Computed values

Within LC-ωPBE-D3(BJ)/SMD//B3LYP-D4, the aqueous cleavage of the Si-N bond of Si(NH2)3-NHSi(OH)3 (a cluster model of silicon nitride) by water (helped by H3PO4) (3 further explicit waters, etchant at 1 mol/L, associative path) (remark: this method missed its lab check) is found to have a relative Gibbs energy of adduct IM7 at 25 °C (separated reactants = 0) of -78.1 kJ mol⁻¹, a Gibbs energy of the eighth transition state relative to the separated reactants (H transfer, 25 °C) of -59.2 kJ/mol, a Gibbs energy of the eighth intermediate relative to the separated reactants (adduct, 25 °C) of -59.5 kJ/mol, a Gibbs energy of the ninth transition state relative to the separated reactants (H transfer, 25 °C) of -45.7 kJ/mol, a Gibbs energy of the ninth intermediate relative to the separated reactants (adduct, 25 °C) of -49.2 kJ/mol and a Gibbs energy of the tenth transition state relative to the separated reactants (Si-N breaks, 25 °C) of -24.1 kJ/mol. the aqueous cleavage of the Si-N bond of Si(NH2)F2-NHSiH3 (a cluster model of silicon nitride) by water (helped by H3PO4) (3 further explicit waters, etchant at 1 mol/L, associative path) was studied in r2SCAN-D4/SMD//B3LYP-D4 (remark: this method missed its lab check), where its relative Gibbs energy of adduct IM7 at 25 °C (separated reactants = 0) equals -64.2 kJ mol⁻¹, its Gibbs energy of the eighth transition state relative to the separated reactants (Si-N breaks, 25 °C) equals -17.3 kJ/mol and its Gibbs free energy change from the separated reactants to the product complex at 25 °C equals -72.9 kJ mol⁻¹. aqueous Si–N bond cleavage in Si(NH2)2F-NHSiH3 (Si3N4 cluster model) by H2O with the assistance of H2SO4 (explicit solvation by 3 extra waters, 1 molar etchant in preassociated form, associative channel) was studied in ωB97M-V/SMD//B3LYP-D4 (remark: this method missed its lab check), where its relative Gibbs energy of adduct IM7 at 25 °C (separated reactants = 0) equals -91.4 kJ mol⁻¹, its Gibbs energy of the eighth intermediate relative to the separated reactants (adduct, 25 °C) equals -105.1 kJ/mol, its Gibbs energy of the ninth transition state relative to the separated reactants (Si-N breaks, 25 °C) equals -85.6 kJ/mol and its Gibbs free energy change from the separated reactants to the product complex at 25 °C equals -126.3 kJ mol⁻¹.